When phenol adsorbed on Ir(111), with a quarter layer of O in fcc hollows (2×2) (coverage 0.98 per nm², intact) is calculated with rev-vdW-DF2 (remark: a bond of the surface opens), the shortest interfacial C-O bond, adsorbate C to substrate O is 1.39 Å.